Calculated properties

amorphous InGaZnO<sub>4</sub> cooled from the melt at 3 K/ps, O atom (bonded to 1 In and 2 Zn; 2.26 Å from the defect) at an O vacancy (charge +2; the missing O was bonded to 1 In, 1 Ga and 2 Zn; nearest metals Zn at 2.1 Å, In at 2.2 Å, Zn at 2.3 Å, Ga at 2.6 Å and Ga at 3.6 Å) by r²SCAN (remark: such values missed their lab check; a learned potential made the glass; includes a lasting rearrangement of the glass) → ¹⁷O quadrupole coupling constant (C_Q) 4.90 MHz, EFG tensor asymmetry 0.23